Simulation summary

compound & system & theory & remark & surface stress along the 6.37 Å cell edge (tensile positive) [N/m] & surface stress component perpendicular to the 6.37 Å axis (positive in tension) [N/m] & absolute in-plane shear surface stress parallel to the 6.37 Å cell edge [N/m] \\
\hline
free-standing (110) film of 10 cation layers cut from zinc blende (F-43m) GaN & planes indexed in a 4.5 × 4.5 × 4.5 Å lattice, (2×2) surface mesh, loading of 6 H$_{2}$O/57 Å² on each face & r2SCAN+rVV10 & not checked against measurements & 0.14 & -0.33 & 0.11 \\